Computed values

compound & space group & system & method & remark & result \\
\hline
alpha-quartz SiO2 & P3_221 & (Vac_O–F_O) defect complex, net spin moment: 0 μB for charge +1, 1 μB for charge 0 & DD-r²SCAN & - & (+/0) charge transition level above the VBM 6.72 eV; (+/0) charge transition level below the CBM 3.86 eV \\
wurtzite AlN & P63mc & Ca on Al's site next to Hf on Al's site, in its lowest form at each charge & HSE & its two charges lie on unlike sites or axes; not checked against measurements & (+/0) charge transition level above the VBM 0.61 eV; pressure dependence of the (+1/0) level above EV, d(ET − EV)/dP 2 meV/GPa; d[EC − ε(+1/0)]/dP 41 meV/GPa \\
α-Al2O3 & R-3c & interstitial Ni, net spin 1 μB at charge +3 and 2 μB at charge +2 & HSE & - & (3+/2+) charge transition level above the VBM 0.57 eV; (3+/2+) charge transition level below the CBM 7.54 eV \\
diamond cubic Si & Fd-3m & Al on Si's site next to Pt on Si's site, in its lowest form at each charge & DD-r²SCAN & the spin is unsure & (0/-) charge transition level above the VBM 0.66 eV; pressure dependence of the (0/-1) level above EV, d(ET − EV)/dP -7 meV/GPa; d[EC − ε(0/-1)]/dP -10 meV/GPa \\
β-Si3N4 & - & (P_Si–P_Si) defect complex, net spin moment: 0 μB for charge +2, 1 μB for charge +1 & HISS & one charge is never the lowest (negative U); the pair isn't bound at some charges; this method missed its lab check & (2+/+) charge transition level above the VBM 4.09 eV; (2+/+) charge transition level below the CBM 2.53 eV \\
3C-SiC & F-43m & Si_i center, net spin moment: 1 μB for charge +1, 0 μB for charge 0 & r²SCAN & one charge is never the lowest (negative U); this method missed its lab check & (+/0) charge transition level above the VBM 1.12 eV; (+/0) charge transition level below the CBM 0.60 eV \\
ordered Hf0.5Zr0.5O2 & Pc & (Mg_Hf–C_O) defect complex, ordered phase of the alloy, minimum-energy defect configuration at each q & r²SCAN & not checked against measurements & (-/2-) charge transition level above the VBM 2.94 eV; pressure dependence of the (-1/-2) level above EV, d(ET − EV)/dP 9 meV/GPa; d[EC − ε(-1/-2)]/dP 4 meV/GPa \\
wurtzite GaN & P63mc & Mn on Ga's site next to interstitial Be, in its lowest form at each charge & DD-r²SCAN & the pair may not be bound; not checked against measurements & (3+/2+) charge transition level above the VBM 0.23 eV; pressure dependence of the (+3/+2) level above EV, d(ET − EV)/dP 2 meV/GPa; d[EC − ε(+3/+2)]/dP 36 meV/GPa \\
Si2CN4 & Aea2 & Ti_i center & r²SCAN with HSE06 band edges & a lower state may be missing; less sure for a partly filled d or f shell; a charge may not be stable; an unsure finite-size correction; the carriers may be the host's own; the host's gap may be too narrow & (2-/3-) charge transition level above the VBM 5.58 eV; (2-/3-) charge transition level below the CBM 0.19 eV \\
monoclinic HfO2 & P21/c & Sn on Hf's site next to Ta on Hf's site, net spin 0 μB at charge +1 and 1 μB at charge 0, in a metastable form at charge 0 & r²SCAN & one charge is never the lowest (negative U); this method missed its lab check & (+/0) charge transition level above the VBM 3.77 eV; (+/0) charge transition level below the CBM 0.82 eV \\
monoclinic ZrO2 & P2_1/c & Cu_Zr center, net spin moment: 3 μB for charge +2, 2 μB for charge +1 & DD-r²SCAN & the same atoms are lower as another defect; the spin is unsure; the host itself traps this carrier about as well & (2+/+) charge transition level above the VBM 0.70 eV; (2+/+) charge transition level below the CBM 5.31 eV \\
2H-WSe2 & - & H_i center, net spin moment: 0 μB for charge +1, 1 μB for charge 0 & r²SCAN & this method missed its lab check & (+/0) charge transition level above the VBM 0.99 eV; (+/0) charge transition level below the CBM 0.09 eV \\
rhombohedral LaAlO3 & R-3c & Bi on Al's site, net spin 1 μB at charge +1 and 0 μB at charge 0 & r²SCAN & one charge is never the lowest (negative U); this method missed its lab check & (+/0) charge transition level above the VBM 2.16 eV; (+/0) charge transition level below the CBM 2.23 eV \\
ordered In0.25Al0.75P & P-43m & C_P center, alloy with an ordered atomic arrangement & DD-RSH-CAM + a hydrogenic model with r²SCAN's band mass & this method missed its lab check & (0/-) charge transition level above the VBM 0.14 eV; (0/-) charge transition level below the CBM 2.41 eV \\
alpha-quartz GeO2 & P3_121 & (Y_Ge–F_O) defect complex, lowest-energy structure taken separately for each charge & HSE & not checked against measurements & (+/0) charge transition level above the VBM 1.19 eV; pressure dependence of the (+1/0) level above EV, d(ET − EV)/dP 61 meV/GPa; d[EC − ε(+1/0)]/dP -5 meV/GPa \\
zinc-blende GaAs & - & (Vac_As–N_As) defect complex, spin state with total moment 1 μB for defect charge 0 and 0 μB for defect charge -1, metastable form of the defect at charge 0 & DD-r²SCAN & one charge is never the lowest (negative U) & (0/-) charge transition level above the VBM 0.74 eV; (0/-) charge transition level below the CBM 0.61 eV \\
hexagonal La2O3 & P-3m1 & Cr_La center, net spin moment: 1 μB for charge +4, 0 μB for charge +3 & HISS & an unsure charge correction; the host itself traps this carrier about as well; this method missed its lab check & (4+/3+) charge transition level above the VBM 0.89 eV; (4+/3+) charge transition level below the CBM 5.00 eV \\
zircon-type HfSiO4 & - & substitutional vanadium on the Hf site, net spin moment: 0 μB for charge +1, 1 μB for charge 0 & DD-r²SCAN & - & (+/0) charge transition level above the VBM 1.40 eV; (+/0) charge transition level below the CBM 7.18 eV \\
zinc-blende ZnS & F-43m & S on Zn's site, in its lowest form at each charge & HSE & not checked against measurements & (0/-) charge transition level above the VBM 1.99 eV; pressure dependence of the (0/-1) level above EV, d(ET − EV)/dP 7 meV/GPa; d[EC − ε(0/-1)]/dP 57 meV/GPa \\
excess Au atom in non-crystalline Si3N4 & - & mean over the most stable site of each cell & DD-PBE0 on r²SCAN geometries & not checked against measurements; a learned potential made the glass; the guest binds to a flaw of the glass in some cells & (+/-) charge transition level above the VBM 2.60 eV \\
cubic diamond (C) & - & N_i center, net spin moment: 1 μB for charge 0, 0 μB for charge -1 & DD-r²SCAN & - & (0/-) charge transition level above the VBM 4.27 eV; (0/-) charge transition level below the CBM 1.31 eV \\
InGaZnO4 & P2/m & (F_i–Li_Zn) defect complex, ordered cation arrangement, net magnetization 4 μB (q = +2), 3 μB (q = +1) & HSE & the same atoms are lower as another defect & (2+/+) charge transition level above the VBM 0.10 eV; (2+/+) charge transition level below the CBM 2.92 eV \\
wurtzite ZnO & P6_3mc & Ir_Zn center, lowest-energy structure taken separately for each charge & r²SCAN & not checked against measurements & (2+/+) charge transition level above the VBM 0.70 eV; pressure dependence of the (+2/+1) level above EV, d(ET − EV)/dP -16 meV/GPa; d[EC − ε(+2/+1)]/dP 26 meV/GPa \\
excess Ag atom in non-crystalline Al3O3N & - & mean over the most stable site of each cell & HSE06 on r²SCAN geometries & not checked against measurements; a learned potential made the glass & (+/-) charge transition level above the VBM 3.58 eV \\